Computed values

At the ωB97X-D3(BJ) level, the transition state of the gas-phase abstraction Pt(acac)2 + Cl → Pt(CH3C(O)CHC(CH2)O)(acac) + HCl (doublet path; acac: acetylacetonate) shows a C···H separation in the bond undergoing cleavage of 1.32 Å, a Mayer bond order of the breaking C–H bond of 0.49, a forming Cl–H bond length of 1.51 Å and a MBO(Cl···H) for the bond being formed of 0.54.
At the rev-vdW-DF2 level, the band of the Si-H stretch of SiH bonded to three Si (2 modes per cell) at the reacting site after the step SiHCl3(g) → SiHCl2* + Cl* (at two bonded surface atoms (bare Ge and bare Ge)) on (110)-oriented silicon with hydrogen surface termination outside the reaction site (1.3 nm² cell) (remark: the product may have lower forms) shows an average interatomic distance in the bonds that stretch of 1.501 Å.
According to r2SCAN+rVV10, a surface W atom (bonded to O and 10 W, and to S of the adsorbate; 1.1 Å below the adsorbate-free surface's top heavy atom) beside reacted EtSH (split into C2H5S (on W) and H (on W)) on W(110), with half a layer of O in threefold hollows (2×1) (coverage 0.88 per nm²) (remark: other products may be lower) has a length of the W–O bond of 2.10 Å, a W-W bond length (min) of 2.69 Å, an upper end of the W–W bond-length range of 3.20 Å and a d(W–S_ads) of 2.40 Å.
At the r²SCAN level, WC (P-6m2) (WC-type structure, in compression along [10-10], other stresses relaxed) (remark: past the first instability in r2SCAN) shows a lowest phonon frequency at 16% compressive strain (small-supercell wavevectors, translational modes excluded, negative if imaginary) of 4.50 THz.
According to HSE06, the aluminum–nitrogen complex (Al_B–N_B) in h-BN (P6_3/mmc) (at the measured lattice, charge +1, spin 1/2, about C1 symmetry, nucleus: B with 3 N at 1.43 to 1.47 Å, 2.48 Å from the atom with the most spin) (remark: in a test radical the isotropic part was over 25% off the all-electron value) has a smallest-magnitude ¹¹B A-tensor principal component of -1.45 MHz, a principal ¹¹B hyperfine coupling constant with the second-largest absolute value of -2.76 MHz, a largest-magnitude principal value of A(¹¹B) of -4.25 MHz and a part of the ¹¹B hyperfine constant a_iso due to core-electron spin polarization of -0.54 MHz.
At the harmonic transition-state theory on RPBE//rev-vdW-DF2 level, chd* → cyclo[CH2CHCHCHCHCH]* + H* on Ru(0001) with 5.9 Cl nm⁻² preadsorbed (1.02 nm² cell, chd: 1,3-cyclohexadiene) (remark: the reactant is unbound in this method, so this means little) shows a log10(k_f/s⁻¹) at 200 °C of 11.1, a log10(k_f/s⁻¹) at 300 °C of 11.4 and a log10(k_f/s⁻¹) at 400 °C of 11.7.
At the r²SCAN level, Hf0.5Zr0.5O2:Y,F (Pbcn, Y cation fraction 3.12%, F anion fraction 1.56%) (stress-free, one quasi-random Zr16Hf15YO63F cell) (remark: not checked against measurements) shows an energy relative to the polar orthorhombic Pca2_1 phase of 53.1 meV per formula unit.
According to PBEsol, the band of the antisymmetric Si-O stretch of O bonded to two Si and Y (one mode per cell) at the reacting site before the step Y-O-H* + HfCl4 → Y-O-HfCl3* + HCl (earlier: YCp3 binds at O-H and loses Cp as CpH, then H2O replaces the grafted group's Cp with OH, releasing CpH (twice)) on α-cristobalite SiO2(101) slab bearing 4.9 single silanols (≡Si-OH) per square nanometer of surface (1.6 nm² cell) (remark: not checked against measurements; one OH had gained or lost an atom beforehand, which the equation doesn't show; rough, from few k-points) has an IR intensity per cell summed over both in-plane directions of 630 km/mol.
At the PBEsol on r2SCAN+rVV10 geometries level, a shorted capacitor of polar (Pca21) Hf0.5Zr0.5O2 (001) between O-ended RuO2(100) electrodes (8 cation planes thick, ordered alloy, rutile RuO2 strained to fit the film, abrupt single-domain model, polarization counted from cubic fluorite, with 1/2 N added for each outermost cation at its top interface, at the top electrode) (remark: the same calculation in r2SCAN+rVV10 missed its lab check; sensitive to spin; includes any change in the interface's bonding) shows an n-type Schottky barrier for P away from the electrode relative to P toward it of 0.02 eV.
According to ωB97X-D3(BJ), the transition state of the gas-phase oxygen transfer Ir(acac)(cod) + N2O → IrO(acac)(cod) + N2 (singlet path; acac: acetylacetonate, cod: 1,5-cyclooctadiene) (remark: spin-contaminated) has an abs(ν_imag) of 632 cm-1, an overall charge on the first reactant's atoms by Hirshfeld (stockholder) partitioning of 0.36 e and a magnitude of the summed atomic spin populations of the first reactant of 0.67.
According to PBEsol, the band of the symmetric Mo-O stretch of O bonded to Mo and Ti (one mode per cell) at the reacting site after the step MoO2Cl* → MoO2* + Cl* (earlier: MoO2Cl2 dissociates at its bond to Cl) on clean anatase TiO2(101) (1.2 nm² cell) (remark: not checked against measurements; the product may have lower forms) has an infrared intensity per cell for polarization perpendicular to the surface of 76 km/mol.
At the r2SCAN on PBEsol geometries level, randomly distributed Si vacancies in Co2Si (Pnma) (3.1 per 100 lattice sites, or 9% of the Si sites, begun with parallel moments) (remark: any ferromagnetism of this host is weak, and may not be real; this functional tends to overestimate metals' moments) shows a mean absolute local magnetic moment of 0.67 μB and a maximum magnitude of the on-site magnetic moment of 1.76 μB.